Simulation summary

Q: What does HSE06 on r²SCAN+rVV10 geometries give for Sn_Ti at the 180° (100) domain wall in tetragonal BaTiO3 (film lattice parameters a and b pinned to SrTiO3, defect charge 0, on site (0.5, 0.5, 0.5) of the non-polar prototype cell, one defect in every 65 Å² of wall plane) (remark: not checked against measurements; the defect partly reverses its neighbours)?
A: The binding energy to the wall (positive if they attract) is 0.034 eV and the size of its energy difference between the two domains is 0.000 eV.

Task: estimate the LDA on r²SCAN geometries result for slip by 1/6[11-2] on the (111) plane in AlAs (F-43m, cubic) (glide set, p = 2×10²⁰ cm⁻³) (remark: not checked against measurements).
Answer: unstable stacking fault energy (relaxed only along the normal) 1238 mJ/m² and fault energy after the whole slip (relaxed only along the normal) 18.0 mJ/m²

Q: What does LAK on r²SCAN geometries give for an O atom (bonded to 1 In, 1 Ga and 1 Zn; 2.80 Å from the defect) at interstitial H (charge -1; as H on metal; nearest metals Ga at 1.6 Å, In at 2.9 Å, Zn at 2.9 Å, In at 3.1 Å and Zn at 3.1 Å) in low-density non-crystalline InGaZnO4 (mass density 4.75 g/cm³) (remark: such values missed their lab check; a learned potential made the glass; the structure isn't a minimum in HSE06; usually not the lowest form at this charge; includes a lasting rearrangement of the glass)?
A: The quadrupole coupling C_Q of ¹⁷O is 4.90 MHz.

Task: estimate the r²SCAN+rVV10 result for a single Ir adatom on Ir(111) with a 3:1 Ir:Zr mixed surface layer (remark: this method missed its lab check on metal adatoms; functionals disagree on its spin; the added element's arrangement is assumed).
Answer: adsorption energy from the free atom (negative if bound) -5.888 eV

Task: estimate the optB88-vdW//r²SCAN+rVV10 result for the reaction Si-H* + Ge2H6 → Si-GeH3* + GeH4 on Si(100)-(2×1):H with one H per dimer atom (1.18 nm² supercell) (remark: r2SCAN+rVV10 missed its lab check on barriers).
Answer: activation barrier (from the adsorbed state) 2.25 eV and transition-state energy (relative to the separated reactants) 1.79 eV

Task: estimate the LAK on r²SCAN geometries result for an H atom (of a hydroxyl; nearest O at 1.004 and 1.65 Å; its O has Zn at 1.96 Å (which has 3 O), Ga at 1.96 Å (5 O), Zn at 2.24 Å (5 O)) at interstitial H (charge -1; as a hydroxyl; nearest metals Ga at 2.4 Å, Zn at 2.4 Å, Zn at 2.6 Å, Zn at 2.7 Å and Zn at 2.9 Å) in amorphous In-Ga-Zn-O (In:Ga:Zn = 2:1:2) (remark: such values missed their lab check, which had only other elements; a learned potential made the glass; metals trap two of the electrons, and in HSE06 such forms are almost never as stable as charge +1; includes a lasting rearrangement of the glass).
Answer: quadrupole coupling C_Q of ²H 0.180 MHz and field-gradient asymmetry η 0.09

Task: estimate the r²SCAN+rVV10//rev-vdW-DF2 result for the reaction HI* + F* → HF* + I* on Mo(110) (remark: not checked against measurements).
Answer: reaction energy (each species adsorbed separately) -0.79 eV

Q: What does PBEsol + dilute-defect thermodynamics give for off-center substitutional La at the Si site in LaSi2 (I41/amd, tetragonal) (remark: not checked against measurements)?
A: The effective formation energy at low temperature (stoichiometric crystal) is 5.85 eV.

Q: What does HSE06 ΔSCF on r²SCAN+rVV10 geometries give for an O atom (in C3H7Cl2HfO; bonded to C and Hf) of the adsorbed product of the step O-HfCl3* + iPrOH → O-HfCl2(OiPr)* + HCl (earlier: HfCl4 binds at O-H and loses Cl as HCl) on SiO2(101) (α-cristobalite, single SiOH: 4.9 nm⁻²) (adsorption density 0.61 nm⁻²) (remark: not checked against measurements; the product may have lower forms)?
A: The core-level O 1s binding-energy shift (relative to O bonded to H and C in gaseous iPrOH) is -1.54 eV.

Q: What does PBE0-D3(BJ)//ωB97X-D3(BJ) give for the gas-phase ion-pair formation e⁻ + Ru(CO)2(PMe3) → Ru(CO)(PMe3)⁻ + CO⁺ + e⁻ (remark: not checked against measurements)?
A: The thermochemical threshold energy at 0 K is 15.49 eV.

Task: estimate the RPBE on rescaled rev-vdW-DF2 geometries result for a single N-for-Si substitution 4.6 Å deep in the Si/Ti-terminated C54-TiSi2(131) slab (unit cell with a < b < c, N leaves the site during geometry optimization) (remark: the same calculation in rev-vdW-DF2 missed its lab check on pure metals).
Answer: substitution energy (N taken from gaseous NH3 minus 3/2 H2, Si returned to solid Si) 2.98 eV

Q: What does r²SCAN+rVV10 give for the reaction Zr-O + H2O → Zr-OH + H-O of one molecule with one Zr-O bond in ZrSiO4 (amorphous) (attack at the Zr of one ZrO7 unit, on a typical 2.23 Å bond whose leaving O is shared by 4 Zr at 97°, 109° and 140° to it) (remark: this method missed its lab check on reaction energies; a learned potential made the glass; other bonds change too; the search is unsure in glasses with a metal; the attacked bond doesn't fully break)?
A: The free energy of reaction (each gas at 1 bar, 25 °C) is 1.33 eV, the free energy of reaction (each gas at 1 bar, 400 °C) is 2.00 eV and the free energy of reaction (each gas at 1 bar, 900 °C) is 2.88 eV.

Q: What does transition-state theory on rev-vdW-DF2//r²SCAN+rVV10 give for acetic acid adsorbed on non-crystalline RuO2 skin on Ru(0001) carrying 3.8 OH groups per nm² (native oxide of ruthenium, modelled) (1.57 nm² supercell) (remark: not checked against measurements; its electronic state is in doubt; one patch of a glass that a learned potential made)?
A: The Arrhenius activation energy of molecular desorption (250 °C) is 1.14 eV, the log10 of the rate constant of molecular desorption in s⁻¹ (150 °C) is 4.1, the log10 of the rate constant of molecular desorption in s⁻¹ (250 °C) is 6.7, the log10 of the rate constant of molecular desorption in s⁻¹ (350 °C) is 8.5 and the log10 of the rate constant of molecular desorption in s⁻¹ (450 °C) is 9.7.

Task: estimate the PBEsol ΔSCF on r²SCAN geometries result for interstitial B in 4H-SiC (P63mc) (4H polytype, charge +1, atom: B with 3 C at 1.74 Å and 6 Si at 2.21 to 2.27 Å, part of the defect) (remark: such values missed their lab check, which had only other elements).
Answer: core-level B 1s binding-energy shift (relative to B on Si's site at charge -1) 1.59 eV

Task: estimate the PBEsol on r²SCAN+rVV10 geometries result for a substrate-free Hf0.5Zr0.5O2 film with a thickness of 16 cation layers, cut parallel to the (110) plane of the polar Pca21 crystal (polar axis: c, ordering: alternate Hf and Zr planes, adsorbates: none) (remark: not checked against measurements).
Answer: surface energy (mean of both faces) 1.6 J/m², energy relative to the bulk monoclinic (P21/c) phase 284.7 meV per cation, energy of the crystal that it was cut from relative to the bulk monoclinic (P21/c) phase 55.8 meV per cation and magnitude of the difference between its faces' vacuum levels 0.01 eV

Q: What does TASK give for an O vacancy near the interface of SiO2 on Si3N4 (0.2 Å into the amorphous SiO2 from interface 2, at a site bonded to 2 Si) (remark: one site in one model; shallow levels aren't counted)?
A: The stable charge across the gap of amorphous Si3N4 is 0.00 e.